Calculations on TlBSe3 (Cc) with HSE06 + spin-orbit coupling yield a undoped conductivity over relaxation time (900 K) of 0.00041 ×10¹⁸ per Ω m s.